First-principles data

- intermetallic Co8Cu in I4/mmm: TM magnetic moment per atom 1.50 μB per atom
- ordered Ti0.75Hf0.25Mn in Fmmm: r2SCAN meta-GGA (remark: doubtful) magnetic moment per atom 0.42 μB per atom
- intermetallic CoRhNi10 in I4/mmm: r2SCAN meta-GGA magnetic moment per atom 0.87 μB per atom
- intermetallic Ir3Co2 in Cmmm: DFT (PBEsol) magnetic moment per atom 0.69 μB per atom
- intermetallic MnGaAl3 in Imma, AFM stacking of FM (110) layers: r2SCAN meta-GGA magnetic moment per atom 0.00 μB per atom
- intermetallic NbPt2Ni in I4/mmm, in the unit cell of HfPt2Ni: PBEsol+SOC magnetic moment per atom 0.00 μB per atom
- Fe6TiGe4Si2 in P6/mmm, uniaxial [1-100] strain of +3%: HSEsol magnetic moment per atom 0.01 μB per atom
- VCo6Ge (vanadium cobalt germanide) in P4/mmm, -1.5% biaxial strain parallel to (001): DFT (PBEsol) magnetic moment per atom 0.56 μB per atom